Calculations on chlorine substituting for oxygen in Sr₃GeO [Pnma] (1 of 8 replaced) with DFT (r2SCAN) yield a substitutional energy of 3.34 eV.
Calculations on a (100) slab of CaCuAl [Pnma] (10.5 Å thick layer) with GAM (remark: doubtful: it includes the strain energy of another functional's geometry) yield an E_surf of 1.10 J/m².
With DFT (PBEsol), we obtain for Sr3Au4Al2 [C2/m] an atomic volume of 24.1 Å³ per atom.
With HISS, we obtain for HfPd₃Te₇Se [P3m1] a DOS within ~0.4 eV of EF of 0.322 states/eV per atom.
With DFT (r2SCAN), we obtain for bismuth substituting for antimony in NiAs-type CoSb (1 of 16 replaced) a DOS within ~0.4 eV of EF of 0.669 states/eV per atom.
Calculations on Ba substituting for Sr in Sr2Ag4ZnSn3 [C222] (1 in 6) with DFT (PBEsol) yield a lattice parameter a of 6.526 Å, a unit cell dimension b of 6.556 Å, a lattice parameter c of 11.20 Å, a mean dopant-site bond length (CN = 16) of 3.603 Å and a volume change per atom of 0.905 %.
With hybrid DFT (HSE06), we obtain for antimony substituting for selenium (next to 1 Cu and 1 Nb) in KCu₂NbSe₄ [Pm] (1 of 16 replaced) a lattice parameter a of 5.742 Å, a unit cell dimension b of 7.882 Å, a lattice parameter c of 10.12 Å, a mean dopant-site bond length (CN = 2) of 2.623 Å and a volume change per atom of 1.413 %.
Calculations on TaWMo₄RuIr [Pmm2] with DFT-LDA yield a DOS within ~0.4 eV of EF of 0.999 states/eV per atom and a ΔE_mix vs. Pmmm W₂Mo₄RuIr and Pmmm Ta₂Mo₄RuIr of -5.148 meV/atom.